LDA run on TiNi2Al (space group Fm-3m), (110) face, 8.2 Å film finished: density of states within about 0.2 eV of the Fermi level = 0.731 states/eV per atom